Within PBEsol, AgPbTeF in P4/nmm, #129 (remark: without LO-TO splitting) is found to have a maximum zone-center phonon frequency (no LO-TO splitting) of 224 cm⁻¹.
lutetium in P6_3/mmc, #194 was studied in PBEsol (remark: without LO-TO splitting), where its maximum zone-center phonon frequency (no LO-TO splitting) equals 127 cm⁻¹.